Calculated properties

formula, symmetry, method, result
tetragonal potassium iron chloride (K3FeCl5), I422, DFT-HSE06, computed minimum direct band gap 3.67 eV
monoclinic cesium indium vanadium iodide (Cs2InVI6), C2/m, DFT-HSE06, computed VBM–CBM gap 1.07 eV
rhombohedral rubidium mercury vanadium oxide (Rb2HgV2O7), R-3m, r2SCAN + SOC, r2SCAN band gap with spin-orbit coupling 3.41 eV
tetragonal hafnium tin germanide (Hf5SnGe2), I4/mcm, DFT-r2SCAN, formation energy per atom -0.61 eV per atom
trigonal V10Si6N, P-31m, DFT-r2SCAN, V–N nearest-neighbor distance 2.04 Å; shortest V–V bond length 2.39 Å; V–Si nearest-neighbor distance 2.45 Å
tetragonal Sc5Bi4 intermetallic, I4/m, r2SCAN+rVV10, Sc 3d projected DOS at the Fermi level (states/eV per Sc atom) 0.78; Bi 6s projected DOS at the Fermi level (states/eV per Bi atom) 0.003; Bi 6p projected DOS at the Fermi level (states/eV per Bi atom) 0.059
CaCuZnGe2, I-4m2, DFT-r2SCAN, "free-carrier plasma frequency 4.89 eV; rms Fermi velocity ⟨v_F²⟩^(1/2) 9.35 ×10⁵ m/s; ρ·λ 19.6 ×10⁻¹⁶ Ω m²; ωp,min 4.21 eV; maximum plasma frequency 5.20 eV; ρλ along the most favorable axis 17.9 ×10⁻¹⁶ Ω m²"
CsAgPb2Cl7, I-4m2, r2SCAN+rVV10, "CIE L* 38; CIELAB a* (+ red, − green) 2; CIE 1976 b* coordinate -3; CIELAB chroma C* 3"
monoclinic sodium cerium yttrium oxide (Na3CeY2O6), C2/m, DFT-HSE06, largest absolute integrated magnetization in any Ce atomic sphere 0.93 μ_B
triclinic Tl2PuTe2O8, P-1, r2SCAN+rVV10, Tl 6s orbital occupancy per atom 1.8; band center ε_6s − E_VBM of occupied Tl states -2.89 eV; Tl 6p orbital occupancy per atom 0.6; band center ε_6p − E_VBM of occupied Tl states -2.80 eV; Pu 6d orbital occupancy per atom 1.6; band center ε_6d − E_VBM of occupied Pu states -4.28 eV
MgSnP14, Pnma, DFT-r2SCAN, ⟨V_Bader⟩(Mg) 7.4 Å³; ⟨V_Bader⟩(Sn) 28.7 Å³; ⟨V_Bader⟩(P) 23.1 Å³
BaMnGaF7, C2/c, r2SCAN+U, hole mass along the b-axis 26 m0
trigonal ordered Hf0.5Ti1.5N, P-3m1, DFT-r2SCAN, bulk modulus 179 GPa
tetragonal uranium iridium silicide (UIr2Si2), I4/mmm, DFT-r2SCAN, DOS(EF) (with SOC) 0.39 per eV per atom
trigonal francium lithium manganese hydride (Fr2LiMnH6), P-3m1, DFT-r2SCAN, mean local plus induced spin moment per Mn atom 2 μ_B
orthorhombic SrAgZnAl2 intermetallic, Imm2, DFT-r2SCAN, density of states at the Fermi energy 0.45 per eV per atom
Ag3TaI2F6, C2/m, DFT-r2SCAN, Ta–F nearest-neighbor distance 1.91 Å; Ag–I nearest-neighbor distance 2.70 Å
monoclinic C7H4Cl5FOTi, P2_1/c, r2SCAN+rVV10, H–C nearest-neighbor distance 1.08 Å; C–O nearest-neighbor distance 1.22 Å; C–F nearest-neighbor distance 1.33 Å; shortest C–C bond length 1.38 Å; C–Cl nearest-neighbor distance 1.74 Å; Ti–O nearest-neighbor distance 2.10 Å
orthorhombic HfTaCo intermetallic, Ima2, DFT-r2SCAN, principal EFG component Vzz at the Hf site 18.9 ×10²¹ V/m²; EFG asymmetry (Hf) 0.31; abs(CQ) for Hf 1540 MHz; highest-frequency Hf NQR line 327 MHz; principal EFG component Vzz at the Ta site -17.4 ×10²¹ V/m²; EFG asymmetry (Ta) 0.97
LaAu5Ga3, Cmcm, DFT-r2SCAN, La 5d orbital occupancy per atom 1.9; centroid of the occupied La 5d PDOS (EF = 0) -2.62 eV; La 4f orbital occupancy per atom 0.2; centroid of the occupied La 4f PDOS (EF = 0) -2.06 eV; Au 5d orbital occupancy per atom 9.6; centroid of the occupied Au 5d PDOS (EF = 0) -5.09 eV
rhombohedral CsPuSeS, R3m, r2SCAN+rVV10, site-resolved magnetic moment (Pu) 4.77 μ_B; site-resolved magnetic moment (Se) -0.07 μ_B; site-resolved magnetic moment (S) -0.06 μ_B
rhombohedral rubidium sodium lithium antimonide (RbNaLiSb), R3m, r2SCAN+rVV10, VB1–VB2 splitting 0.00 eV
orthorhombic PdInBi intermetallic, Cmcm, r2SCAN+rVV10, density of states at the Fermi energy 0.38 per eV per atom
monoclinic rubidium mercury oxide (Rb4Hg2O), C2/m, DFT-HSE06, bandgap calculated with spin–orbit coupling (SOC) 0.00 eV
tetragonal Hf2Ni2Ir2ZnAl, P-4m2, DFT-r2SCAN, spectral position of the reflectivity minimum 580 nm; dip reflectivity R_dip 37 %
monoclinic C12H12CuN4O4, C2/c, r2SCAN+rVV10, electron effective mass me* at 4° from c 8.1 m0; electron mass in a direction 4° away from the perpendicular to the b–c plane 50 m0
monoclinic Hf2Ni3Al9 intermetallic, C2/c, DFT-r2SCAN, Hf 5d projected DOS at the Fermi level (states/eV per Hf atom) 0.94; Ni 3d projected DOS at the Fermi level (states/eV per Ni atom) 0.36; Al 3p projected DOS at the Fermi level (states/eV per Al atom) 0.16
Mn2Rh3Ir3, Pmmm, DFT-r2SCAN, worst-axis resistivity scaling figure of merit ρ0 × λ 10.2 ×10⁻¹⁶ Ω m²
AcMgTlH, P4/nmm, DFT-r2SCAN, Ac 6d orbital occupancy per atom 2.1; centroid of the occupied Ac 6d PDOS (EF = 0) -2.64 eV; Ac 5f orbital occupancy per atom 0.4; centroid of the occupied Ac 5f PDOS (EF = 0) -2.66 eV; Tl 6s orbital occupancy per atom 1.4; centroid of the occupied Tl 6s PDOS (EF = 0) -6.84 eV
LaFeNi2, R-3m, DFT-r2SCAN, computed VBM–CBM gap 0.00 eV
rhombohedral ordered Mg0.8Zn0.2Se, R3m, r2SCAN+rVV10, shear modulus 18.7 GPa; E-modulus 50.2 GPa; Poisson's ratio σ 0.34; crystal density 3.66 g/cm3; bulk modulus −V(∂P/∂V) 53.5 GPa; universal anisotropy index A^U 1.2
monoclinic sodium thallium cadmium telluride (NaTlCdTe2), C2/m, r2SCAN+rVV10, principal EFG component Vzz at the Cd site 1.52 ×10²¹ V/m²; EFG asymmetry (Cd) 0.64